## bimolecular surface reaction of Al(CH3)3Cl and Rh(PF3)2 adsorbates to Rh(CH3)(PF3)2 and Al(CH3)2Cl adsorbates on the (111) face of rhodium
rev-vdW-DF2 results
remark: this method missed its lab check; a pose with a barely broken bond is lower; a lower path, on which other bonds change too, may exist; only an estimate, as no saddle converged
ΔE‡ from the separately adsorbed reactants: 0.40 eV

## elementary step cyclo[C(C(CH)(CH2))CCHC(CH3)CHCH]* + O* -> cyclo[C(C(CH)(CH2))CCHC(CH2)CHCH]* + OH* on the Ru(10-15) surface
rev-vdW-DF2 results
remark: this method missed its lab check
ΔE‡ from the separately adsorbed reactants: 1.66 eV